DFT-HSE06 run on ordered PbTe0.5S0.5 in No. 123 (remark: doubtful: it includes the strain energy of another functional's geometry) finished: energy of mixing from PbS and PbTe in the Fm-3m structure = 91.89 meV/atom
WC run on ordered PbTe0.25S0.75 in No. 221 (remark: doubtful: it includes the strain energy of another functional's geometry) finished: energy of mixing from PbS and PbTe in the Fm-3m structure = 76.36 meV/atom